Calculated properties

## the reaction Nb(N(CH3)2)5(g) + 2 SiH4(g) → NbSi2(s) + 5 HCN(g) + 13/2 H2(g) + 5 CH4(g)
RPBE//rev-vdW-DF2 results
remark: this method missed its lab check, putting depositions too far uphill
reaction energy (electronic): 2.55 eV
ΔrG at 200 °C, pi = 1 bar for every gas: -7.78 eV
ΔrG at 300 °C, pi = 1 bar for every gas: -9.64 eV
ΔrG at 400 °C, pi = 1 bar for every gas: -11.50 eV

## the reaction Ni(tmeda)Cl2(g) + 5/2 SiH4(g) → NiSi2(s) + tmeda(g) + 1/2 SiCl4(g) + 5 H2(g), tmeda: tetramethylethylenediamine
r2SCAN+rVV10//rev-vdW-DF2 results
remark: this method missed its lab check, putting depositions too far uphill
reaction energy (electronic): -1.68 eV
ΔrG at 200 °C, pi = 1 bar for every gas: -3.58 eV
ΔrG at 300 °C, pi = 1 bar for every gas: -3.92 eV
ΔrG at 400 °C, pi = 1 bar for every gas: -4.27 eV

## reaction Mo((CH3)3CN)2(N(CH3)2)2(g) + 4 O2(g) → Mo(s) + 2 CH3C(CH2)CH3(g) + 4 CO2(g) + 7 H2(g) + 2 N2(g)
optB88-vdW//rev-vdW-DF2 results
remark: this method missed its lab check, putting depositions too far uphill
reaction energy (electronic): -12.09 eV
ΔrG at 200 °C, pi = 1 bar for every gas: -19.82 eV
ΔrG at 300 °C, pi = 1 bar for every gas: -21.12 eV
ΔrG at 400 °C, pi = 1 bar for every gas: -22.43 eV

## reaction Ru(CH3)Cp(CO)2(g) + 14 O3(g) → Ru(s) + 8 CO2(g) + 4 H2(g) + 14 O2(g)
RPBE//rev-vdW-DF2 results
remark: this method missed its lab check, putting depositions too far uphill
reaction energy (electronic): -48.86 eV
ΔrG at 200 °C, pi = 1 bar for every gas: -56.19 eV
ΔrG at 300 °C, pi = 1 bar for every gas: -57.63 eV
ΔrG at 400 °C, pi = 1 bar for every gas: -59.05 eV

## reaction Ru(dmpd)2(g) → Ru(s) + 17/2 C(s) + 11/2 CH4(g), dmpd: 2,4-dimethylpentadienyl
RPBE//rev-vdW-DF2 results
remark: this method missed its lab check, putting depositions too far uphill
reaction energy (electronic): -5.35 eV
ΔrG at 200 °C, pi = 1 bar for every gas: -8.43 eV
ΔrG at 300 °C, pi = 1 bar for every gas: -9.01 eV
ΔrG at 400 °C, pi = 1 bar for every gas: -9.56 eV

## the reaction Ir(acac)(CO)2(g) + 6 O2(g) → Ir(s) + 7 CO2(g) + 3/2 H2(g) + 2 H2O(g), acac: acetylacetonate
optB88-vdW//rev-vdW-DF2 results
remark: this method missed its lab check, putting depositions too far uphill
reaction energy (electronic): -24.83 eV
ΔrG at 200 °C, pi = 1 bar for every gas: -26.88 eV
ΔrG at 300 °C, pi = 1 bar for every gas: -27.27 eV
ΔrG at 400 °C, pi = 1 bar for every gas: -27.67 eV

## reaction 1/2 [RhCl(PF3)2]2(g) + 1/4 N2H4(g) → Rh(s) + 2 PF3(g) + 1/4 N2(g) + HCl(g)
r2SCAN+rVV10//rev-vdW-DF2 results
remark: this method missed its lab check, putting depositions too far uphill
reaction energy (electronic): 1.61 eV
ΔrG at 200 °C, pi = 1 bar for every gas: -0.49 eV
ΔrG at 300 °C, pi = 1 bar for every gas: -0.87 eV
ΔrG at 400 °C, pi = 1 bar for every gas: -1.24 eV

## reaction Ru(C6H6)(chd)(g) + 3 [AlH(CH3)2]2(g) → RuAl6(s) + 2 C6H6(g) + 1/2 H2(g) + 5 CH3(g) + 7 CH4(g), chd: 1,3-cyclohexadiene
rev-vdW-DF2 results
remark: this method missed its lab check, putting depositions too far uphill
reaction energy (electronic): 2.94 eV
ΔrG at 200 °C, pi = 1 bar for every gas: -3.38 eV
ΔrG at 300 °C, pi = 1 bar for every gas: -4.64 eV
ΔrG at 400 °C, pi = 1 bar for every gas: -5.86 eV